Crystal & Space group & Case & Functional & Remark & Energy of H2's fragments side by side by a learned potential, which relaxed the structures [eV] \\
\hline
orthorhombic CuPt$_{2}$Zr(001) surface & Pmmn, orthorhombic & - & PET-MAD, on structures that it relaxed and DFT didn't & on (001), next to Pt and Zr & -0.74 \\
tetragonal Tc$_{4}$CeP$_{2}$(110) surface & P4$_{2}$/mnm, tetragonal & - & PET-MAD, on structures that it relaxed and DFT didn't & on the Tc side of (110), next to Tc & -1.56 \\
cubic FeCo$_{2}$Si(110) surface & Fm$\bar{3}$m, cubic & - & PET-MAD, on structures that it relaxed and DFT didn't & on (110), next to Co and Fe & -1.73 \\
orthorhombic In$_{2}$PdSr(110) surface & Cmcm, orthorhombic & - & PET-MAD, on structures that it relaxed and DFT didn't & on (110), next to In and Pd & -0.21 \\
orthorhombic Ni$_{4}$La$_{3}$Si$_{4}$(114) surface & Immm, orthorhombic & - & PET-MAD, on structures that it relaxed and DFT didn't & on (114), next to La, Ni and Si & -1.13 \\
orthorhombic PtSi$_{2}$(101) surface & Pnnm, orthorhombic & - & PET-MAD, on structures that it relaxed and DFT didn't & on (101), next to Pt and Si & -0.05 \\
tetragonal Ga$_{16}$Co$_{3}$Gd$_{4}$(001) surface & P4/mmm, tetragonal & - & PET-MAD, on structures that it relaxed and DFT didn't & on the CoGa4 side of (001), next to Co & -0.59 \\
rhombohedral Ga$_{3}$Ni$_{4}$Mn(01$\bar{1}$8) surface & R$\bar{3}$m, rhombohedral & - & PET-MAD, on structures that it relaxed and DFT didn't & on (01−18), next to Mn and Ni & -1.63 \\
Zr5NiSb9 & P4/n & (001) surface & PET-MAD, on structures that it relaxed and DFT didn't & on (001), next to Sb and Zr & 0.62 \\